r2SCAN+rVV10 run on Ca6Se5S (C2/m, no. 12), (131) face, top layer Ca6Se5S, then Ca6Se5S finished: surface relaxation Δz of the outer Ca atoms (relative to the slab center, outward positive) = -0.08 Å, surface relaxation Δz of the outer Se atoms (relative to the slab center, outward positive) = 0.07 Å, surface relaxation Δz of the outer S atoms (relative to the slab center, outward positive) = -0.05 Å
DFT-r2SCAN run on Ti2Mg2BaO7 (Imm2, no. 44), (100) face, top layer Ti2Mg2BaO7, then Ti2Mg2BaO7 finished: surface relaxation Δz of the outer Mg atoms (relative to the slab center, outward positive) = 0.06 Å, surface relaxation Δz of the outer Ti atoms (relative to the slab center, outward positive) = -0.16 Å, surface relaxation Δz of the outer Ba atoms (relative to the slab center, outward positive) = 0.01 Å